{"formula": "As4Se5", "sg": "P21/m", "xc": "PBEsol+D3(BJ)", "electron effective mass [m_e]": 0.38}